Simulation summary

formula; symmetry; theory; result
Ag₈ZnGa₆; R3̄; r2SCAN; "optical absorption per unit volume of a small spherical particle in water between 400 and 700 nm 12 μm²/μm³; optical absorption per unit volume of a small spherical particle in water between 700 and 1350 nm 2.9 μm²/μm³"
Mg2GaSi; P21/m; r2SCAN; ρλ product along the least favorable axis 28.5 ×10⁻¹⁶ Ω m²
MnCo₅Zn₂; I4/mmm; r2SCAN; B0 167 GPa
ScAl₂; Cmmm; r2SCAN; "lightness (L*) 80; redness (a*) 3; b* 2; CIE 1976 a,b chroma 3"
HgGaF6; P-1; r2SCAN; ΔEf -2.02 eV atom⁻¹
CaMn₃Ga₄O₁₂; Im3̄; r²SCAN+U; "absorptive part of the interband relative permittivity at 0.5 eV 9.3; absorptive part of the interband relative permittivity at 0.75 eV 3.1; absorptive part of the interband relative permittivity at 1 eV 1.8; absorptive part of the interband relative permittivity at 1.25 eV 1.1; absorptive part of the interband relative permittivity at 1.5 eV 1.1; absorptive part of the interband relative permittivity at 2 eV 0.26"
EuTc₂O₈; P3̄m1; r²SCAN+rVV10; "percentage of solar radiation absorbed by an opaque slab 83 %; visible light transmission (VLT) through a 10 nm film 88 %; width of the energy range where the principal components of Re ε differ in sign 0.00 eV; ⟨ε2^inter⟩ (800–2500 nm) 4.2"
Sr₂CoZnN; P4/mmm; r2SCAN; "Zn quadrupolar asymmetry parameter ηQ 0.00; Zn quadrupolar coupling magnitude 6.64 MHz; highest zero-field quadrupole resonance frequency of the Zn nuclei 1.99 MHz; EFG tensor eigenvalue Vzz for N -2.67 ×10²¹ V/m²; N quadrupolar asymmetry parameter ηQ 0.00; N quadrupolar coupling magnitude 1.32 MHz"
Hf2Ir3Al9; Cmcm; r2SCAN; "elastic constant C44 109 GPa; elastic constant C55 104 GPa; elastic constant C66 99.7 GPa"
Mg₅Ga₄Sn; P4/mmm; r2SCAN; "occupation n_4s per Ga atom 1.5; occupied Ga 4s band centre relative to EF -5.99 eV; occupation n_4p per Ga atom 2.8; occupied Ga 4p band centre relative to EF -3.02 eV; occupation n_5s per Sn atom 1.7; occupied Sn 5s band centre relative to EF -7.28 eV"
MgRhPt6; P4/mmm; r2SCAN; calculated band gap 0.00 eV
Ni₂Cu₃Ga₈; Cmmm; r2SCAN; "average partial charge on nickel by Bader partitioning -0.61 e; average partial charge on copper by Bader partitioning -0.30 e; average partial charge on gallium by Bader partitioning 0.26 e"
YHfN₂; R3̄m; r2SCAN; ΔEf -1.98 eV atom⁻¹
Sr₂RhZn₂; C2/m; r2SCAN; B0 39 GPa
Ca₂SnBiN; P4/mmm; r2SCAN; "elastic constant C11 104 GPa; elastic constant C12 39.1 GPa; elastic constant C13 40.2 GPa; elastic constant C33 109 GPa; elastic constant C44 31.2 GPa; elastic constant C66 41.6 GPa"
V₂Te₃Se; Pm; r²SCAN+rVV10; elastic constant C46 -8.1 GPa
Mn₂Ni₃As; R3̄m; r2SCAN; "real part of the relative permittivity at 633 nm -5.7; imaginary part of the dielectric function at 633 nm 22"
EuRh₃B₂; P6/mmm; r2SCAN; DOS at the Fermi level 0.42 per eV per atom
FeNi₁₂As₃; P4/mmm; r2SCAN; "occupation n_3d per Fe atom 6.5; occupied Fe 3d band centre relative to EF -3.94 eV; occupation n_3d per Ni atom 8.8; occupied Ni 3d band centre relative to EF -2.26 eV; occupation n_4s per As atom 1.7; occupied As 4s band centre relative to EF -12.70 eV"
RbSn₂Cl₅; I4/mcm; r²SCAN + SOC; "hole-band spin splitting 0.00 meV; valence-band spin-splitting constant 0.00 eV Å; conduction band spin-splitting energy 0.00 meV; conduction-band spin-splitting coefficient α 0.00 eV Å"
Ti₄Mo₃Pt; Pmmm; r2SCAN; DOS at the Fermi level 1.02 per eV per atom
Cs₄PoS; P4/mmm; r²SCAN+rVV10 shifted to the HSE06 gap; "static refractive index n(0) 1.94; electronic dielectric constant 3.77; index of refraction n for 589 nm light 2.08; static electronic birefringence 0.021; birefringence at 589 nm 0.029; photon energy at which the direct absorption coefficient reaches 1 μm⁻¹ 2.90 eV"
HfRhGa₅; P4/mmm; r2SCAN; "average partial charge on hafnium by Bader partitioning 1.39 e; average partial charge on rhodium by Bader partitioning -1.04 e; average partial charge on gallium by Bader partitioning -0.07 e"
NaCeP₂O₇; Pnma; r²SCAN+U; "electron DOS mass mde 14 m₀; Nc at 300 K 1.3e+21 cm^-3; energy difference from the first conduction band to the next with the same spin 0.00 eV; E_CBM(opposite spin) − E_CBM 0.88 eV; hole density-of-states effective mass 25 m₀; NV (300 K) 3.1e+21 cm^-3"
K₂BiAuCl₆; P1; r²SCAN+rVV10 shifted to the HSE06 gap; "photon energy at which the direct absorption coefficient reaches 1 μm⁻¹ 4.37 eV; calculated energy difference ΔE (absorption onset minus band gap) 0.12 eV; photon energy at which the direct absorption coefficient reaches 10 μm⁻¹ 4.63 eV; direct-transition absorption coefficient α(589 nm) 0.00 per μm; maximum theoretical PV efficiency for a 0.5-micrometer-thick absorber (direct absorption only) 0.0 %"
PuSn₃; Pm3̄m; r2SCAN; "absorptive part of the interband relative permittivity at 3 eV 15; absorptive part of the interband relative permittivity at 5 eV 7.7"
YCuTe₂; P3m1; r²SCAN+rVV10; "occupation n_4d per Y atom 2.0; occupation n_3d per Cu atom 9.8; occupied Cu 3d band center relative to the valence band maximum -2.70 eV; occupation n_5s per Te atom 1.7; occupied Te 5s band center relative to the valence band maximum -11.44 eV; occupation n_5p per Te atom 4.7"
ScTiNi₂Sn₂; R3m; r2SCAN; "modulus of rigidity 57.3 GPa; Young's modulus 148 GPa; Poisson ratio 0.29; mass per unit volume 6.82 g/cm3; bulk modulus −V(∂P/∂V) 118 GPa; A^U 0.12"
Sr₆AgZn₅; Cmmm; r2SCAN; "unscreened Drude plasma frequency ħω_p 4.18 eV; lowest unscreened intraband plasma energy over electric-field directions 3.96 eV; energy of the lowest-lying plasmon 7.11 eV; quasi-static Q_LSPR (−ε1/ε2) at 633 nm 0.54; percentage of solar radiation absorbed by an opaque slab 32 %; visible light transmission (VLT) through a 10 nm film 44 %"
Mg₂VIr₃; Cmmm; r2SCAN; "ωp 1.78 eV; root-mean-square Fermi velocity 2.71 ×10⁵ m/s; figure of merit ρ0λ 56.9 ×10⁻¹⁶ Ω m²; smallest principal plasma frequency 1.20 eV; Drude plasma energy (maximum over directions) 2.06 eV; resistivity scaling figure of merit ρλ for the best axis 43.2 ×10⁻¹⁶ Ω m²"
Mn₃CrTe₄; P3̄m1; r2SCAN; DOS at EF with SOC 0.51 per eV per atom
Sr₃Cu₄; Cmcm; r2SCAN; "width of the energy range where the principal components of Re ε differ in sign 0.00 eV; ⟨ε2^inter⟩ (800–2500 nm) 43"